Simulation summary

Al2SeS, Cd substituting for Al (next to 1 Al and 3 S) in a sheet, 7.14% Cd by DFT (LDA) (remark: doubtful) => EA 5.7 eV